Calculated properties

DFT-PBEsol predicts that In$_{3}$PAsSb (Cm, no. 8) has an atomic volume of 29.2 Å³ per atom.
MACE-MPA-0 (machine-learned potential) predicts that a neutral vacancy on the S sublattice (V$_\text{S}$) (next to 5 Pb and 1 Sn) in Pb$_{3}$SnS$_{4}$ (P4/mmm, no. 123) (32-atom supercell, elemental reference states) has a formation energy E$_{f}$ of 1.88 eV.
HSE06@PBE gives a nanosheet of platinum(IV) selenide a calculated band gap E$_{g}$ of 1.91 eV.
PBE+D3(BJ) gives a sheet of CdCl2 (R-3m) (4 layers) an EA of 4.32 eV.